| Formula | Case | Functional | S² expectation value at an internuclear distance of 0.3 Å | S² expectation value at an internuclear distance of 0.35 Å | S² expectation value at an internuclear distance of 0.4 Å | S² expectation value at an internuclear distance of 0.45 Å | S² expectation value at an internuclear distance of 0.5 Å | S² expectation value at an internuclear distance of 0.6 Å |
|---|---|---|---|---|---|---|---|---|
| isolated neutral Rb–Rb atom pair | most stable electronic state found within the spin-unrestricted approach | scalar-relativistic r2SCAN | 2.00 | 2.00 | 2.00 | 2.00 | 0.00 | 0.00 |